Computed values

| Compound | Space group | System | Functional | PBEsol energy above the lower-energy polymorph reported for this attempt [meV/atom] |
|---|---|---|---|---|
| ScCuSn | No. 186 | compare: structure | PBEsol against the same structure | -2 |
| lithium fluoride | No. 136 | compare: structure | PBEsol against the same structure | 30 |
| delta-tantalum nitride | - | compare: structure | PBEsol against the same structure | 302 |
| PtZnSi | F-43m | compare: structure | PBEsol against the same structure | 67 |
| theta-copper dialuminide | No. 140 | compare: structure | PBEsol against the same structure | 9 |
| β-thorium tetrachloride | - | compare: structure | PBEsol against the same structure | 14 |
| calcium nickel nitride | No. 123 | compare: structure | PBEsol against the same structure | 34 |